Compound, System, Theory, Remark, Result
hydroxylated monoclinic HfO2(-111) slab carrying 2.3 bridging and 2.3 terminal OH groups per square nanometer, "band of the umbrella of CH3 bonded to C (one mode per cell) at the reacting site after the step O-H* + ZnEt2 → O-ZnEt* + C2H6, 1.3 nm² cell", r2SCAN+rVV10, such values missed their lab check in r2SCAN+rVV10; the product may have lower forms, harmonic frequency 1373 cm⁻¹
"SiO2 (amorphous, surface OH: 4.1 nm⁻²)", "band of the bend of OH bonded to Si (the highest in wavenumber of 3 such; one mode per cell) at the reacting site before the step O-H* + SiMe3Cl → O-SiMe3* + HCl, 1.5 nm² cell", r2SCAN+rVV10, "such values missed their lab check in r2SCAN+rVV10; one small patch, and a learned potential made the glass", harmonic frequency 1084 cm⁻¹
Si(001)-(2×1):H surface, "band of the Ge-H stretch of GeH2 bonded to two Si (the lower in wavenumber of 2 such; one mode per cell) at the reacting site before the step H* + H* → H2(g) (with both atoms from the first of two neighbouring top atoms that aren't dimerised (SiH-H and GeH-H); each site atom also has an outer H), 2.4 nm² cell", r2SCAN+rVV10, -, harmonic frequency 2083 cm⁻¹; fundamental frequency in the Morse oscillator model 2004 cm⁻¹; ν̃_harm with H replaced by ²H 1481 cm⁻¹
"NH2/NH-terminated β-Si3N4(0001) (6.0 NH2 nm⁻², 6.0 NH nm⁻²)", "gain peak (mostly the antisymmetric deformation of CH3 bonded to N) in the infrared difference spectrum (after less before, reacting groups only, field normal to the surface, 20 cm-1 line width) of the step N-H* + SiMe2(NMe2)2 → N-SiMe(NMe2)2* + CH4, 1.5 nm² cell", r2SCAN+rVV10, such values missed their lab check in r2SCAN+rVV10; the product may have lower forms, harmonic frequency 1507 cm⁻¹
AlN(10-10) with NH2 and H coadsorbed one per site on all first-layer Al and N atoms respectively, "band of the bend of NH bonded to three Al (the higher in wavenumber of 2 such; one mode per cell) at the reacting site after the step N-H* + MoO2Cl2 → N-MoO2Cl* + HCl, 0.9 nm² cell", r2SCAN+rVV10, the product may have lower forms, harmonic frequency 1030 cm⁻¹; ν̃_harm with H replaced by ²H 777 cm⁻¹